Calculated properties

DFT (PBEsol) predicts that hexagonal ZnSe (-0.5% uniaxial strain along [0001]) has a mean transverse strain of 0.135 %.
MACE-MPA-0 (machine-learned potential) predicts that Zn4SSe2Te [Pmm2] (-2% uniaxial strain along [100]) has an energy relative to the unstrained cell of 2.013 meV/atom and a uniaxial stress, positive in tension of -1.349 GPa.